Simulation summary

When Li8Sb (P-3m1) is calculated with Ziman's formula (on r2SCAN's electron-phonon coupling, with PBEsol's spin-orbit correction), the temperature coefficient of the phonon-limited resistivity at room temperature (r2SCAN, with any spin-orbit correction) is 0.389 % per K.

We ran Ziman's formula (on r2SCAN's electron-phonon coupling, with PBEsol's spin-orbit correction) on SnNiLi2 (F-43m) (spin-orbit: if heavy) and found that its temperature coefficient of the phonon-limited resistivity at room temperature (r2SCAN, with any spin-orbit correction) is 0.376 % per K.

When Cu3GaTe4 (I-42m) (spin-orbit: if heavy) is calculated with Ziman's formula (on r2SCAN's electron-phonon coupling, with PBEsol's spin-orbit correction), the temperature coefficient of the phonon-limited resistivity at room temperature (r2SCAN, with any spin-orbit correction) is 0.349 % per K.

We ran Ziman's formula (on r2SCAN's electron-phonon coupling, with PBEsol's spin-orbit correction) on TiHfSc2N4 (R-3m) (spin-orbit: if heavy) and found that its temperature coefficient of the phonon-limited resistivity at room temperature (r2SCAN, with any spin-orbit correction) is 0.475 % per K.